Simulation summary

ScInGaN3 (space group P3m1)
functional: PET-OMAD-S (machine-learned potential)
formation energy: -0.66 eV per atom